{"compound": "palmierite-type Ba3Nb2O8", "space_group": "R-3m", "method": "MACE-MPA-0 (machine-learned potential)", "energy of formation [eV per atom]": -3.00}